First-principles data

AgCuSnTe3 (space group P21/m), -0.8% uniaxial strain along [100]; SevenNet-l3i5 (machine-learned potential); volume per atom 27 Å^3/atom
Ag2CuSbSe4 (space group No. 25); PET-OMAD-S (machine-learned potential); volume per atom 25 Å^3/atom
stannite Cu2CdGeSe4 (space group I-42m), -2.4% uniaxial strain along [110]; MACE-MPA-0 (machine-learned potential); volume per atom 24 Å^3/atom
Rh3ReAs4 (space group No. 6), +2% (001) biaxial strain; HSEsol; volume per atom 15 Å^3/atom